r2SCAN meta-GGA predicts that WNi₂Ir₂ (C2/m) has a computed band-gap energy of 0.0 eV.
r2SCAN meta-GGA predicts that Rh6PtGa (C2/m) has a reflectance at 450 nm of 72 %, a reflectance at 550 nm of 76 %, a reflectance at 633 nm of 79 % and a reflectance at 650 nm of 79 %.
r²SCAN+rVV10 gives MnNb₂Te₆ (C2/m) a Mn 3d partial density of states at the Fermi level per eV per Mn atom of 0.17, a Nb 4d partial density of states at the Fermi level per eV per Nb atom of 0.90, a Te 5s partial density of states at the Fermi level per eV per Te atom of 0.010 and a Te 5p partial density of states at the Fermi level per eV per Te atom of 0.27.
r2SCAN meta-GGA predicts that rutile MgF2 (P42/mnm) has a me* of 0.54 m_e.
r²SCAN+rVV10 predicts that RaH₂Cl₄ (Fddd) has an enthalpy of formation of -1.6 eV/atom.
r²SCAN+U predicts that AcCuIrO5 (P-1) has an atomic volume of 13 Å³/atom.
r²SCAN+rVV10 shifted to the HSE06 gap gives Rb4Th2(P2Se6)3 (P-1) a RI at 589 nm (vibration direction 39° from b) of 2.64, a principal index of refraction at λ = 589 nm with vibration direction 11° from c of 2.74 and a principal refractive index at 589 nm (43° from a) of 2.88.
r²SCAN+rVV10 predicts that Sm₈CrTe₁₃Cl (Cmc2₁) has a distance between the nearest chromium and tellurium atoms of 2.70 Å, a distance between the nearest samarium and chlorine atoms of 2.84 Å and a distance between the nearest samarium and tellurium atoms of 3.12 Å.
r2SCAN meta-GGA predicts that Ca₂PdGa₃ (Fmmm) has an unscreened plasma frequency of 5.01 eV, a root-mean-square Fermi velocity of 6.73 ×10⁵ m/s, a product of resistivity and mean free path of 14.4 ×10⁻¹⁶ Ω m², a plasma frequency along the direction where it is lowest of 4.37 eV, a maximum plasma energy ħω_p of 6.07 eV and a resistivity scaling figure of merit ρλ for the best axis of 10.5 ×10⁻¹⁶ Ω m².
r²SCAN+U predicts that CeOF (P4/nmm) has an effective valence band density of states (300 K) of 9.7e+20 per cm³ and an energy separation to the next valence band of the same spin of 0.01 eV.
r2SCAN meta-GGA predicts that Ti₂Fe₄Al₃ (P3̄m1) has a Ti 3d partial density of states at the Fermi level per eV per Ti atom of 0.15, a Fe 3d partial density of states at the Fermi level per eV per Fe atom of 0.24 and an Al 3p partial density of states at the Fermi level per eV per Al atom of 0.058.
r2SCAN meta-GGA predicts that the 237Np Mössbauer spectrum of KBa4Np3O12 (R-3) has an isomer shift (IS) at the Np site relative to NpAl₂ of -36 mm/s.